DFT results

## orthorhombic Ca2Al6O11 in Pnnm
r²SCAN results
volume per atom: 11.3 A^3/atom

## orthorhombic KAs in P2_12_12_1, (101) surface plane
r2SCAN+rVV10 results
ionisation energy: 2.16 eV

## hexagonal LiTaO2 in P6_3/mmc, neutral vacant tantalum site, Ta-rich regime
r²SCAN results
formation enthalpy: 2.87 eV

## hexagonal K3MoO5 in P6_3mc
r2SCAN+U results
formation energy from the elements: -1.92 eV atom⁻¹

## rhombohedral MnCo4Al5 in R-3m, (0001) surface plane
r²SCAN results
WF: 3.92 eV

## CdAlSbSe in R3m
r2SCAN+rVV10 results
mass per unit volume: 4.93 g/cm^3
formation energy ΔE_cp relative to the most competing phases: -15 meV/atom
atomisation energy per atom: 3.16 eV atom⁻¹

## monoclinic TlIn6Al8IrO24 in P2/m
r2SCANh results
formation energy from the elements: -2.41 eV atom⁻¹

## defect chalcopyrite CdAl2Se4 in I-4
the RPA on the bulk modulus (on r2SCAN's orbitals) results
B_0 (RPA): 40 GPa
experiment: bulk modulus = 52.1 GPa (defect chalcopyrite, second-order Birch-Murnaghan fit, high-pressure X-ray diffraction)

## cubic Li3IrPd4Cd4In4 in Fm-3m
r2SCAN+rVV10 results
B_0: 109 GPa

## rhombohedral La6TeO12 in R-3
r²SCAN results
volume per atom: 16.2 A^3/atom

## rhombohedral Ga5Se7 in R-3
r2SCAN+rVV10 results
formation energy from the elements: -0.54 eV atom⁻¹

## NaCl-type lanthanum monoxide
r2SCAN+rVV10 results
mass per unit volume: 7.62 g/cm^3
formation energy ΔE_cp relative to the most competing phases: -15 meV/atom
atomisation energy per atom: 6.67 eV atom⁻¹
density of states at the Fermi level: 0.51 per eV per atom